Crystal & Space group & Case & Theory & Remark & Result \\
\hline
Hf1 Li1 Rh1 Si1 & F-43m & - & PBEsol+DMFT & - & largest long-lived d-shell local moment in the paramagnetic state 0.000 Bohr magnetons; maximum instantaneous local moment of a d shell 1.204 Bohr magnetons \\
CoGeN2 & P63/mmc & - & PBEsol+DMFT & - & largest long-lived d-shell local moment in the paramagnetic state 0.189 Bohr magnetons; maximum instantaneous local moment of a d shell 1.400 Bohr magnetons; ratio of the quasiparticle effective mass to the band mass 1.242 \\
Fe1 Ni2 Te4 & C2/m & - & PBEsol+DMFT & - & largest long-lived d-shell local moment in the paramagnetic state 0.688 Bohr magnetons; maximum instantaneous local moment of a d shell 1.812 Bohr magnetons; ratio of the quasiparticle effective mass to the band mass 1.506 \\
ErFe2Si2 & I4/mmm & -1% biaxial strain in the (001) plane & PBEsol+DMFT & - & largest long-lived d-shell local moment in the paramagnetic state 0.444 Bohr magnetons; maximum instantaneous local moment of a d shell 1.735 Bohr magnetons; ratio of the quasiparticle effective mass to the band mass 1.492 \\
Ni1 W1 & P4/mmm & - & PBEsol+DMFT & - & largest long-lived d-shell local moment in the paramagnetic state 0.079 Bohr magnetons; maximum instantaneous local moment of a d shell 1.048 Bohr magnetons; ratio of the quasiparticle effective mass to the band mass 1.187 \\
T′-La2PdO4 & - & - & PBEsol+DMFT & - & largest long-lived d-shell local moment in the paramagnetic state 0.046 Bohr magnetons; maximum instantaneous local moment of a d shell 0.848 Bohr magnetons; ratio of the quasiparticle effective mass to the band mass 1.102 \\
S1 Se1 Te2 Ti2 & Pm & - & PBEsol+DMFT & - & largest long-lived d-shell local moment in the paramagnetic state 0.106 Bohr magnetons; maximum instantaneous local moment of a d shell 1.515 Bohr magnetons; ratio of the quasiparticle effective mass to the band mass 1.148 \\
Co1 Mn3 Ni2 & Pmmm & - & PBEsol+DMFT & not the ground state & largest long-lived d-shell local moment in the paramagnetic state 2.290 Bohr magnetons; maximum instantaneous local moment of a d shell 2.861 Bohr magnetons \\
Ba1 Ni4 Si4 Sr3 & I4mm & - & PBEsol+DMFT & - & largest long-lived d-shell local moment in the paramagnetic state 0.023 Bohr magnetons; maximum instantaneous local moment of a d shell 0.946 Bohr magnetons; ratio of the quasiparticle effective mass to the band mass 1.077 \\
Al2 Mn1 V1 & F-43m & - & PBEsol+DMFT & - & largest long-lived d-shell local moment in the paramagnetic state 0.107 Bohr magnetons; maximum instantaneous local moment of a d shell 1.964 Bohr magnetons \\
Bi1 Rh1 Ti1 & F-43m & - & PBEsol+DMFT & - & largest long-lived d-shell local moment in the paramagnetic state 0.035 Bohr magnetons; maximum instantaneous local moment of a d shell 1.601 Bohr magnetons \\
D019 Fe3Ga & P6_3/mmc & +1.6% strain along [0001], no Poisson relaxation & PBEsol+DMFT & - & largest long-lived d-shell local moment in the paramagnetic state 1.527 Bohr magnetons; maximum instantaneous local moment of a d shell 2.215 Bohr magnetons; ratio of the quasiparticle effective mass to the band mass 3.922 \\
ZrNiGe & P63mc & - & PBEsol+DMFT & - & largest long-lived d-shell local moment in the paramagnetic state 0.018 Bohr magnetons; maximum instantaneous local moment of a d shell 1.017 Bohr magnetons; ratio of the quasiparticle effective mass to the band mass 1.127 \\
Ag2 Cu2 In2 Ti1 Zr1 & P-4m2 & - & PBEsol+DMFT & - & largest long-lived d-shell local moment in the paramagnetic state 0.332 Bohr magnetons; maximum instantaneous local moment of a d shell 1.717 Bohr magnetons; ratio of the quasiparticle effective mass to the band mass 1.181 \\
LuCoPO & P4/nmm & - & PBEsol+DMFT & - & largest long-lived d-shell local moment in the paramagnetic state 0.262 Bohr magnetons; maximum instantaneous local moment of a d shell 1.396 Bohr magnetons; ratio of the quasiparticle effective mass to the band mass 1.478 \\
CoFe8 & I4/mmm & - & PBEsol+DMFT & - & largest long-lived d-shell local moment in the paramagnetic state 0.629 Bohr magnetons; maximum instantaneous local moment of a d shell 1.926 Bohr magnetons; ratio of the quasiparticle effective mass to the band mass 1.862 \\